DFT results

CHA-type silicon(IV) oxide, (0001) facet
functional: r2SCAN
surface energy: 0.67 J/m²
experiment: SiO2 (amorphous): mean surface energy = 0.27 J/m² (surface enthalpy)

LiGaSi₂O₆ in P2₁/c
functional: HSE06
calculated least direct gap: 6.57 eV

In₆Zr₉N₁₃ in P-3m1
functional: PBEsol
density: 6.69 g/cm³
energy above competing phases: 47 meV/atom
states at Fermi level: 0.14 per eV per atom

cubic perovskite strontium metasilicate
functional: r2SCAN, without spin-orbit coupling, over all directions
mean electron effective mass: 0.34 electron masses

Ga(OH)₂F in P-1
functional: vdW-DF3-opt2
volume: 8.5 Å³ per atom

Li15MnO8 in Pm
functional: HSE06
calculated least direct gap: 2.72 eV

InGa₃Se₅ in I2₁2₁2₁
functional: r2SCAN+rVV10
bulk modulus: 36 GPa

Zr₁₅Zn₂AlSb₂ in R-3m
functional: r2SCAN+rVV10
formation energy: -0.31 eV per atom